Formula, Space group, System, Method, Remark, Bader charge of Ge (ground state) [e], Change in the Bader charge of Ge (from the perfect crystal) [e]
diamond-cubic Ge, "Fd-3m, #227", "O interstitial paired with substitutional S, at the measured lattice, charge 0, atom: Ge with 1 O at 1.77 Å, 1 S at 2.34 Å and 2 Ge at 2.42 to 2.46 Å, 1.8 Å from the defect", r²SCAN, -, 0.85, 0.85
zinc-blende Si0.5Ge0.5, -, "Ta substitutional on Si, an ordered alloy, charge +1, atom: Ge with 3 Si at 2.46 to 3.11 Å, 1 Ta at 2.64 Å and 1 Ge at 2.75 Å, 1.7 Å from the defect", r²SCAN, leaves out electrons in basins with no nucleus, -0.12, 0.23